DFT results

Compound & Space group & Case & Functional & Result \\
\hline
Ag4ZnCuAl2 & Cmmm & - & N12 & density of states within about 0.2 eV of the Fermi level 0.234 states/eV per atom \\
GaAlNSb & P3m1 & - & AM05 & density of states within about 0.2 eV of the Fermi level 0.287 states/eV per atom \\
Sc₂SbTe & R3̄m & - & SOGGA & density of states within about 0.2 eV of the Fermi level 0.489 states/eV per atom; mean Fermi velocity 5.211 10⁵ m/s; Drude plasma energy (mean over directions) 4.356 eV; Drude plasma energy (in the basal plane) 4.425 eV; Drude plasma energy (along c) 4.215 eV; resistivity times mean free path, ρλ (mean over directions) 15.92 10⁻¹⁶ Ω m² \\
α-Ta2C & P-3m1 & -0.8% biaxial strain in the (11-20) plane & SCAN+rVV10 & density of states within about 0.2 eV of the Fermi level 0.228 states/eV per atom; energy relative to the unstrained cell 3.110 meV/atom; mean in-plane stress, positive in tension -4.649 GPa \\
CoNiCuAl₂ & P3m1 & - & PBEsol & density of states within about 0.2 eV of the Fermi level 0.572 states/eV per atom \\
B2 IrAl & - & (110) plane strained biaxially by +2.25%, remaining dimensions unchanged & HSE06 & density of states within about 0.2 eV of the Fermi level 0.163 states/eV per atom; mean Fermi velocity 4.433 10⁵ m/s; energy relative to the unstrained cell 23.88 meV/atom; mean in-plane stress, positive in tension 12.04 GPa \\
CsZn₄BiAs₂ & P4/mmm & - & revTPSS & density of states within about 0.2 eV of the Fermi level 0.115 states/eV per atom \\
V₅Ni & P2/m & (001) in-plane biaxial strain of +0.5% & HISS & density of states within about 0.2 eV of the Fermi level 0.752 states/eV per atom \\
NiAg3 & P4/mmm & - & OFR2 & density of states within about 0.2 eV of the Fermi level 0.612 states/eV per atom; mean Fermi velocity 4.610 10⁵ m/s \\
AuLi & P213 & on the lattice of AuZn & WC & density of states within about 0.2 eV of the Fermi level 0.236 states/eV per atom \\
BaAuAs2 & Cmcm & - & optB88-vdW & density of states within about 0.2 eV of the Fermi level 0.409 states/eV per atom \\
HfIn & P2₁/m & - & HSE06 & density of states within about 0.2 eV of the Fermi level 0.593 states/eV per atom; mean Fermi velocity 4.872 10⁵ m/s \\
Pt₃Rh & P6̄m2 & constrained to the Pt₃Au lattice & r²SCAN+rVV10 & density of states within about 0.2 eV of the Fermi level 1.267 states/eV per atom; mean Fermi velocity 3.933 10⁵ m/s; spin polarisation near the Fermi level -2.76 %; largest spin moment on one atom 1.384 μB \\
RuRh & Pmma & - & LDA & density of states within about 0.2 eV of the Fermi level 1.081 states/eV per atom; mean Fermi velocity 4.217 10⁵ m/s \\
LuRuIrGa₂ & I4̄m2 & constrained to the LaRuIrGa₂ lattice & PBEsol & density of states within about 0.2 eV of the Fermi level 0.383 states/eV per atom; Drude plasma energy (mean over directions) 2.170 eV; Drude plasma energy (in the basal plane) 2.409 eV; Drude plasma energy (along c) 1.587 eV; resistivity times mean free path, ρλ (mean over directions) 42.38 10⁻¹⁶ Ω m²; resistivity times mean free path, ρλ (in the basal plane) 34.19 10⁻¹⁶ Ω m² \\
SnGe₃ & Cmcm & - & LDA & density of states within about 0.2 eV of the Fermi level 0.044 states/eV per atom \\
alpha-titanium & P6₃/mmc & (101̄0) in-plane biaxial strain of -1.2% & HISS & density of states within about 0.2 eV of the Fermi level 0.509 states/eV per atom; mean Fermi velocity 4.552 10⁵ m/s; energy relative to the unstrained cell 3.266 meV/atom; mean in-plane stress, positive in tension -2.845 GPa \\
RuRh3 & P4/mmm & - & PBEsol & density of states within about 0.2 eV of the Fermi level 1.190 states/eV per atom; mean Fermi velocity 4.930 10⁵ m/s; shear modulus (Hill average) 189.2 GPa; Young's modulus (Hill average) 471.0 GPa; elastic constant C11 593.5 GPa; elastic constant C12 121.8 GPa \\
Ca₃MgCu₂ & P4/mmm & (100) in-plane biaxial strain of +0.5% & PBEsol & density of states within about 0.2 eV of the Fermi level 0.825 states/eV per atom; energy relative to the unstrained cell 0.251 meV/atom; mean in-plane stress, positive in tension 0.302 GPa \\
zinc-blende cobalt mononitride & - & at 6 GPa & r²SCAN & density of states within about 0.2 eV of the Fermi level 0.701 states/eV per atom; mean Fermi velocity 5.056 10⁵ m/s \\
Ni₂Ga₂Al & P3̄m1 & (0001) in-plane biaxial strain of -0.5% & TPSS & density of states within about 0.2 eV of the Fermi level 0.271 states/eV per atom \\
PtSSe & R-3m & - & rev-vdW-DF2 & density of states within about 0.2 eV of the Fermi level 0.112 states/eV per atom \\
RhPdZnAl & P4mm & at 3 GPa & HISS & density of states within about 0.2 eV of the Fermi level 0.193 states/eV per atom; mean Fermi velocity 8.610 10⁵ m/s \\
Ta₂HfAsP₂ & Amm2 & - & optB88-vdW & density of states within about 0.2 eV of the Fermi level 0.682 states/eV per atom \\